DFT results

Q: What does PET-OMat-S (machine-learned potential) give for orthorhombic BeRbBr$_{3}$ [Cmc2$_{1}$]?
A: The energy of formation is -1.49 eV/atom.